Simulation summary

formula & symmetry & case & functional & remark & result \\
\hline
TaPt2Pd & Pmmn & (001) surface, 14.5 Å film & r2SCAN meta-GGA & - & mean density of states in a window of roughly ±0.2 eV centred on E$_F$ 0.432 states/eV per atom \\
LaRh$_2$B$_2$N & I4/mmm & (100)-oriented surface, film thickness 3.9 Å & r2SCAN meta-GGA & - & surface formation energy 1.91 J/m^2 \\
Ti$_3$Co$_2$Ga$_3$ & P-62m & (10-10)-oriented surface, film thickness 17.1 Å & r2SCAN meta-GGA & - & workfunction 4.08 eV \\
CdSSeTeZn2 & Cm, No. 8 & - & PET-MAD-S 1.6 (machine-learned potential) & - & transverse wave speed c$_T$ in a polycrystalline solid 2.113 km/s; θ$_D$ from elastic constants 239.3 K \\
Hf$_2$NiSi$_2$ & C2/m & (010)-oriented surface, film thickness 7.7 Å & vdW-DF3-opt2 & - & workfunction 4.52 eV \\
HfNb$_2$Mo & P4/mmm & (110)-oriented surface, film thickness 4.6 Å & HSE06 hybrid DFT & doubtful: it includes the strain energy of another functional's geometry & surface formation energy 2.20 J/m^2 \\
CsRb4F5 & C2/m & (100) surface, 17.4 Å film & HSE06 hybrid DFT & - & E$_{vac}$ − E$_{VBM}$ 6.46 eV \\
La3YNi14 & R3m & - & r2SCAN meta-GGA & - & volume 14.5 Å³ per atom \\
HfGeO$_4$ (hafnium germanate) & Cmmm & (010)-oriented surface, film thickness 9.9 Å & GGA-PBEsol & - & surface formation energy 1.38 J/m^2 \\
InGa$_3$Se$_3$S & - & Fe replacing Ga (Fe$_{Ga}$) (next to 1 In, 1 S and 2 Se) in a sheet, on 1 of 12 sublattice sites & r2SCAN meta-GGA & - & E$_{vac}$ − E$_{VBM}$ 5.53 eV \\
Ba$_2$LaTaO$_6$ & R-3 & Re replacing Ta (Re$_{Ta}$), on 1 of 4 sublattice sites & r2SCAN meta-GGA & - & total spin magnetic moment of the cell 2 μB \\
SrCaSi4 & P-3m1 & Sc substituting for Ca, 1 in 4 & GGA-PBEsol & - & energy of substitution 0.25 eV \\